Computed values

1. the reaction CH3I* → CH3* + I* on Mo/N-terminated β-Mo2N(001): rev-vdW-DF2 transition-state C–I bond length for the bond being broken 2.62 Å, transition-state imaginary-mode wavenumber with immobile slab atoms, sign dropped 156 1/cm, net QTAIM charge on the adsorbate in the transition state -0.37 e, change in forward activation energy on including zero-point energy -0.06 eV
2. *CH3I → *CH3 + *I on theta-CuAl2(001) (Al-terminated): rev-vdW-DF2 transition-state C–I bond length for the bond being broken 2.58 Å, transition-state imaginary-mode wavenumber with immobile slab atoms, sign dropped 332 1/cm, net QTAIM charge on the adsorbate in the transition state -0.47 e, change in forward activation energy on including zero-point energy -0.05 eV
3. CH3CH2I(a) → C2H5(a) + I(a) on the Ru(0001) facet: rev-vdW-DF2 (remark: further bonds break past the saddle) transition-state C–I bond length for the bond being broken 2.59 Å, transition-state imaginary-mode wavenumber with immobile slab atoms, sign dropped 97 1/cm, net QTAIM charge on the adsorbate in the transition state 0.01 e, change in forward activation energy on including zero-point energy -0.09 eV